When orthorhombic Zn₂Ga₅Al (#71) is calculated with DFT-r2SCAN (remark: metallic, and in good metals electrons carry most of the heat), the B/G ratio is 7.29, the longitudinal sound velocity is 3.53 km s⁻¹, the shear wave velocity is 1.20 km s⁻¹, the Debye sound velocity vD is 1.37 km s⁻¹, the characteristic Debye temperature Θ is 160 K and the minimum lattice thermal conductivity is 0.51 W/m-K.

When YHfNi2P2 (P63/mmc) is calculated with DFT-r2SCAN (remark: metallic, and in good metals electrons carry most of the heat), the B/G ratio is 1.74, the longitudinal sound velocity is 5.97 km s⁻¹, the shear wave velocity is 3.40 km s⁻¹, the Debye sound velocity vD is 3.78 km s⁻¹, the characteristic Debye temperature Θ is 451 K and the minimum lattice thermal conductivity is 1.1 W/m-K.